Calculated properties

CsGdH8N4 (Cc, no. 9) by DFT (r2SCAN) => quadrupole coupling size (Gd) 136 MHz, highest NQR line (Gd) 76.9 MHz
FeNiPd4 (Cmmm, no. 65) by DFT (r2SCAN) => absorption of a small sphere in water (400 to 700 nm) 14 μm²/μm³, absorption of a small sphere in water (700 to 1350 nm) 3.5 μm²/μm³